## amorphous SiO$_2$ with 4.1 OH per 100 Å² of surface, (1,3-cyclohexadiene)(methylcyclopentadienyl)iridium adsorbed on a full inhibitor layer of (dimethylamino)trimethylsilane (bound by SiMe3(NMe2) + H* → SiC3H9* + C2H7N; 2.8 per nm²), less one molecule per cell,, 1.45 nm² cell
ωB97M-V//r2SCAN+rVV10 results
remark: not checked against measurements; one patch of a glass that a learned potential made; the slab has a lower form
molecular adsorption energy (negative if bound): -0.81 eV